AsNbSe$_{4}$, freestanding sheet by r²SCAN (remark: doubtful) → valence band maximum below the vacuum level 5.5 eV